When MgZnTe₂ (Pmc2₁) is calculated with r2SCAN and r2SCAN+rVV10, the highest polar LO phonon frequency is 289 cm^-1.

We ran r2SCAN + SOC on n-type conduction in YAgZnF₆ (P3̄1c) and found that its Seebeck coefficient (1e+18 cm⁻³ doping, 300 K) is -417 uV/K, its Seebeck coefficient (1e+19 cm⁻³ doping, 300 K) is -224 uV/K and its Seebeck coefficient (1e+20 cm⁻³ doping, 300 K) is -72 uV/K.

We ran r2SCAN+rVV10 on CsYbSe₂ (P6₃/mmc) and found that its net magnetization is 0.00 Bohr magnetons per atom.

We ran r2SCAN + SOC on electrons in SrZnBi2 (I4/mmm) (remark: The undoped crystal's own electrons and holes change the coefficient by 10 μV/K or more up to 10²⁰ per cm³ at 300 K, up to 10²¹ at 600 K and up to 10²¹ at 900 K, and the second set's often at heavier doping and lower temperature too. Those values hang on the overlap, and on giving electrons and holes the same relaxation time. r2SCAN can close a real gap. HSE06 gives these bands no gap) and found that its Seebeck coefficient (1e+18 cm⁻³ doping, 600 K) is -46 uV/K, its Seebeck coefficient (1e+19 cm⁻³ doping, 600 K) is -48 uV/K, its Seebeck coefficient (1e+20 cm⁻³ doping, 600 K) is -59 uV/K and its Seebeck coefficient (1e+21 cm⁻³ doping, 600 K) is -74 uV/K.